DFT results

With SCAN, we obtain for SnCuYS3 (P21/m) (remark: doubtful: it includes the strain energy of another functional's geometry) a formation energy of -1.23 eV per atom. With HISS, we obtain for InCoHf2 (P4/mmm) (ferromagnetic) a computed band gap of 0.00 eV. Calculations on NiFeScGe2 (I-4m2) with OFR2 (remark: doubtful: it includes the strain energy of another functional's geometry) yield a formation energy of -0.47 eV per atom. With SCAN+rVV10, we obtain for SnV2HfS8 (P2/m) (ferromagnetic) a density of states within about 0.4 eV of the Fermi level of 0.345 states/eV per atom, a spin polarisation near the Fermi level of 77.49 % and a largest spin moment on one atom of 1.281 μB. With r2SCAN meta-GGA, we obtain for Co3Pd2Mn (C2/m) (remark: doubtful: two programs disagree under PBEsol) a density of states within about 0.2 eV of the Fermi level of 0.700 states/eV per atom. Calculations on W2BaO6 (P-31m) with MS2 yield a reflectance at 589 nm of 5.843 %, a refractive index at 589 nm of 1.637, an extinction coefficient at 589 nm of 0.018, a refractive index at 193 nm of 1.666 and an extinction coefficient at 193 nm of 0.752. Calculations on MgRu2CoC (P4/mmm) with GGA-PBEsol yield a bulk modulus of 236 GPa. Calculations on ordered Sn0.1875Ge0.75Si0.0625 (R3m) (biaxially strained by -1.6% in the (0001) plane) with SevenNet-l3i5 (machine-learned potential) yield a volume of 25.1 Å³ per atom.